Calculated properties

Ir2GeSi [Pmn21, No. 31] by DFT-r2SCAN -> mean Bader charge on iridium atoms -0.93 e, mean Bader charge on germanium atoms 0.61 e, mean Bader charge on silicon atoms 1.26 e